Simulation summary

Task: estimate the r2SCAN+rVV10 result for BiPtBa (space group F-43m).
Answer: formation energy from the elements -0.6 eV per atom

Q: What does HSE06 hybrid DFT give for CaCN2 (space group R-3m)?
A: The total magnetic moment per atom is 0.0 μ_B/atom.

Task: estimate the r2SCAN+U result for NbCrO4 (space group I4_1md).
Answer: total magnetic moment per atom 0.0 μ_B/atom

Q: What does r2SCAN meta-GGA give for Be2GeSiN4 (space group I-42m)?
A: The mass density is 4.14 g/cm3, the energy above the convex hull of competing phases is 6 meV per atom and the crystal binding energy relative to isolated atoms is 5.47 eV per atom.

Task: estimate the HSE06 hybrid DFT result for MoTeSe (space group P6_3mc).
Answer: calculated minimum direct energy gap 1.63 eV

Task: estimate the r2SCAN+rVV10 result for rocksaline MoMgN2.
Answer: calculated bandgap 0.9 eV

Q: What does r2SCAN+U give for V3Ca3SrBaO13 (space group P-3)?
A: The bulk modulus K is 79 GPa.

Q: What does r2SCAN+rVV10 give for ordered YSb0.25As0.75 (space group Pm-3m)?
A: The mass density is 5.65 g/cm3, the energy above the convex hull of competing phases is 48 meV per atom, the crystal binding energy relative to isolated atoms is 5.35 eV per atom and the DOS at the Fermi level is 0.08 per eV per atom.

Task: estimate the r2SCAN+rVV10 result for Hf3AgS6 (space group P-31m).
Answer: V/N 21 Å3/atom

Task: estimate the DFT (PBEsol) result for PdThSiO (space group P4/nmm).
Answer: V/N 17 Å3/atom

Task: estimate the HSE06 hybrid DFT result for NaBa5GeBiO2 (space group Pnnm).
Answer: calculated bandgap 0.2 eV

Task: estimate the r2SCAN+U result for Mn2CuO4 (space group P4_122).
Answer: formation energy from the elements -1.6 eV per atom

Task: estimate the r2SCAN meta-GGA result for Nb2N3 (space group Ia-3).
Answer: elastic shear modulus 83 GPa and elastic modulus (E) 226 GPa

Task: estimate the r2SCAN+rVV10 result for Ga2CaSb2 (space group R-3m).
Answer: V/N 28 Å3/atom

Q: What does HSE06 hybrid DFT give for CdMg2S3 (space group Cmc2_1)?
A: The V/N is 24 Å3/atom.

Q: What does r2SCAN meta-GGA give for the (110) surface of Ti2Ta2O9 (space group C2/c)?
A: The specific surface energy is 1.0 J/m².

Task: estimate the r2SCAN+rVV10 result for a (100)-oriented SnPb7Te8 surface (space group Fm-3m).
Answer: specific surface energy 0.3 J/m²

Task: estimate the r2SCAN meta-GGA result for cubic Gd2O3.
Answer: mass density 7.64 g/cm3, energy above the convex hull of competing phases -473 meV per atom and crystal binding energy relative to isolated atoms 7.03 eV per atom
In the lab, it shows a density of 7.407 g/cm³ (body-centred cubic, 288 K).

Q: What does r2SCAN+rVV10 give for a (111)-oriented fluorite-type PbF2 surface?
A: The ionization potential is 6.7 eV.

Task: estimate the r2SCAN meta-GGA result for δ-Gd2Si2O7 (space group Pnma).
Answer: frequency of the lowest Γ-point optical mode 65 cm^-1

Task: estimate the r2SCAN meta-GGA result for Y3BiO3 (space group C2/m).
Answer: total magnetic moment per atom 0.0 μ_B/atom

Q: What does r2SCAN meta-GGA give for a (010)-oriented fergusonite-type TaSmO4 surface (against: SiC) (remark: 4f levels left out)?
A: The IE (semilocal DFT) is 7.59 eV and the electron affinity χ from a semilocal functional is 2.99 eV.

Task: estimate the RPBE result for a (110)-oriented Ga2CuMg surface (space group Pnma) (remark: relaxed again to a volume 8% larger than its try's).
Answer: CO adsorption energy (RPBE) -0.50 eV, C adsorption energy (RPBE) 3.36 eV and energy of adsorption of C minus that of CO using the Hammer–Hansen–Nørskov revised PBE (RPBE) functional 3.85 eV

Q: What does r2SCAN+rVV10 give for Mo16Ta18SrAs4 (space group P4/mmm) (no spin)?
A: The mass density is 12.60 g/cm3, the crystal binding energy relative to isolated atoms is 6.97 eV per atom and the DOS at the Fermi level is 0.547 per eV per atom.